SevenNet-0+D3(BJ) (machine-learned potential) run on YCuO2 in No. 12 finished: volume = 15 Å³ per atom
PET-OMat-S (machine-learned potential) run on Zn3In in No. 166 finished: volume = 19 Å³ per atom